DFT results

With RPBE//rev-vdW-DF2, we obtain for the reaction Ru(cymene)(chd)* + O* → Ru(chd)* + cyclo[C(CH(CH3)2)CHCHC(CH3)(O)CHCH]* on Ru(10-15) precovered with 5.9 O per nm² (1.69 nm² cell, chd: 1,3-cyclohexadiene, cymene: p-cymene) (remark: the layer rearranges into a higher form than its reference, and a lower one may exist; the search may have missed a lower arrangement of the layer; an earlier saddle may be higher; the clean surface's cell may differ in width) a change in apparent activation energy relative to the clean surface, both measured from the gas phase of 2.49 eV.
With HSEsol, we obtain for a nearest-neighbor Mg$_{Al}$–Mg$_{Al}$ pair in theta-Al$_{2}$O$_{3}$ (energetically preferred configuration in each charge state) (remark: the pair may not be bound; not checked against measurements) a relaxation volume in charge state -1 with the Fermi level at the valence band maximum of 11.2 Å³ and a trace of the relaxation volume tensor for q = -1, E$_{F}$ at the CBM of 4.0 Å³.
Calculations on an S atom (bonded to 2 H, and to In of the surface) of intact adsorbed H2S on bare InP(110) (coverage 0.68 per nm²) with r2SCAN ΔSCF on r2SCAN+rVV10 geometries (remark: not checked against measurements) yield a S 2p3/2 core-level shift with respect to S bound to 2 H atoms in gaseous H$_{2}$S of -1.82 eV, an initial-state term of ΔE$_{B}$(S 2p3/2) relative to S attached to 2 H in H$_{2}$S gas of 1.24 eV and a screening term in ΔE$_{B}$(S 2p3/2) relative to S bound to 2 H in H$_{2}$S(g) of -3.06 eV.
With DD-r2SCAN, we obtain for a nearest-neighbor C$_{N}$–V$_{N}$ pair in β-Si$_{3}$N$_{4}$ [P6$_{3}$/m, hexagonal] (N sites with 3 Si ligands, mean bond length 1.73 Å, and 3 Si ligands, mean bond length 1.74 Å, net spin moment 0 μB when the charge is +2 and 1 μB when it is +1, metastable geometry at charge +1) (remark: one charge is never the lowest (negative U)) a (2+/+) double donor level above the valence band of 1.99 eV and a (2+/+) double donor level below the conduction band of 4.96 eV.
Calculations on an ordered monolayer of the alcohol C18H38O (R-OH → RO* + H*, R = octadecyl, H* on a surface anion) on clean MgO(100) (grafting density 3.25 molecules/nm², 2 per simulation cell) with rev-vdW-DF2 (remark: this kind of calculation missed its lab check; such changes were mostly too negative; protons moved, so the layer isn't quite the equation's product) yield a coating-induced vacuum level shift without band bending of 0.01 eV.
With transition-state theory on PBEsol with r2SCAN+rVV10's prefactor, we obtain for a P monomer on Rh(100) (remark: the same calculation in r2SCAN+rVV10 missed its lab check on barriers) a single-path hopping rate in the most favourable direction at 25 °C of 1e-12 s⁻¹, a single-path hopping rate in the most favourable direction at 100 °C of 9.6e-08 s⁻¹, a single-path hopping rate in the most favourable direction at 250 °C of 0.045 s⁻¹ and a single-path hopping rate in the most favourable direction at 400 °C of 64 s⁻¹.
Calculations on the aqueous cleavage of the Si-H bond of SiH-H on an edge of a ten-atom cage cut from silicon and capped with H, as on a (100) face (a cluster model of silicon) by acid hydrolysis with H3O⁺ (3 extra explicit H2O, [etchant] = 1 M, direct route, no adduct) with r2SCAN-D4/SMD//B3LYP-D4 (remark: this method missed its lab check; the change with temperature is unreliable; probably too high, as the hydronium must stay beside the bond) yield a log10 of the reaction rate per bond in 1/s from the Eyring equation at 80 °C with 1 M etchant of -7.3 and a log10 of the reaction rate per bond in 1/s from the Eyring equation at 160 °C with 1 M etchant of -5.4.
With DFT-HSE06, we obtain for As on N's site next to Fe on Ga's site in wurtzite GaN [P63mc] (charge +1, spin 2, about C3v symmetry, nucleus: As with 1 Fe at 2.30 Å and 3 Ga at 2.32 Å, part of the defect, 2.3 Å from the atom with the most spin) (remark: may be spin-contaminated) an arsenic-75 quadrupolar coupling constant C$_{Q}$ of 267 MHz, an EFG asymmetry (V$_{xx}$ − V$_{yy}$)/V$_{zz}$ of 0.00, a site spin magnetisation (Voronoi-cell integration) of -0.216 electrons, a l = 0 projected spin population in the atom's PAW sphere of 0.001 electrons, a local p-channel spin population (PAW-sphere projection) of -0.143 electrons and an atomic d spin population ρ$_{d}$ (PAW sphere) of 0.003 electrons.